Calculated properties

## am-HfO2 with a surface OH concentration of 6.7 per nm², C atom (in C4H10AlO; bonded to H, O and 2 C) of the adsorbed product of the step O-H* + AlMe2(OiPr) → O-AlMe(OiPr)* + CH4, 0.84 nm⁻² coverage
HSE06 ΔSCF on r²SCAN+rVV10 geometries results
remark: not checked against measurements; one small patch, and a learned potential made the glass; the product may have lower forms
core-level C 1s binding-energy shift (relative to C bonded to H, O and 2 C in gaseous AlMe2(OiPr)): -0.76 eV

## fluorine-terminated (101) surface of α-cristobalite SiO2 with 4.9 F atoms/nm², C atom (in C2H6N; bonded to 3 H and N; one of 2 alike) of reacted ZrCp(NMe2)3 (split into C9H17FN2Zr (with F from the slab, with no bond to the surface) and C2H6N (on Si)), 0.61 nm⁻² coverage
r²SCAN ΔSCF on r²SCAN+rVV10 geometries results
remark: not checked against measurements; other products may be lower
core-level C 1s binding-energy shift (relative to C bonded to 3 H and N in gaseous ZrCp(NMe2)3): 0.43 eV
initial-state part of the C 1s shift (relative to C bonded to 3 H and N in gaseous ZrCp(NMe2)3): 0.96 eV
final-state (screening) part of the C 1s shift (relative to C bonded to 3 H and N in gaseous ZrCp(NMe2)3): -0.53 eV

## amorphous Al2O3 with 7.2 OH per nm², C atom (in a molecule with no bond to the surface; bonded to 2 H, C and Ru; one of 2 alike) of intact adsorbed tricarbonyl(2,3-dimethylbutadiene)ruthenium, coverage 0.90 per nm²
r²SCAN ΔSCF on r²SCAN+rVV10 geometries results
remark: not checked against measurements; one small patch, and a learned potential made the glass; the surface is metastable, as it has a lower form
core-level C 1s binding-energy shift (relative to C bonded to 2 H, C and Ru in gaseous Ru(dmbd)(CO)3): -0.46 eV
initial-state part of the C 1s shift (relative to C bonded to 2 H, C and Ru in gaseous Ru(dmbd)(CO)3): 0.31 eV
final-state (screening) part of the C 1s shift (relative to C bonded to 2 H, C and Ru in gaseous Ru(dmbd)(CO)3): -0.77 eV

## bare (0001) face of beta-Si3N4, C atom (bonded to 2 F and 2 C; C-F 1.31 to 1.42 Å, C-C 1.57 Å) of intact adsorbed octafluorocyclobutane, 0.67 nm⁻² coverage
r²SCAN ΔSCF on r²SCAN+rVV10 geometries results
remark: not checked against measurements; the surface is metastable, as it has a lower form; at best metastable, as a reacted form is lower; less sure, as electrons probably drifted into a level that the hole pulls down
core-level C 1s binding-energy shift (relative to C bonded to 2 F and 2 C in gaseous C4F8): -0.53 eV
final-state (screening) part of the C 1s shift (relative to C bonded to 2 F and 2 C in gaseous C4F8): -1.80 eV